Calculated properties

1. LaCp3 adsorbed on α-cristobalite SiO2(101) with 4.9 single silanols per nm², molecularly adsorbed at 0.61 per nm²: r2SCAN+rVV10 shortest bond from adsorbate La to surface O 2.64 Å, largest La-C bond length change upon adsorption 0.070 Å, largest C-C bond length change upon adsorption 0.014 Å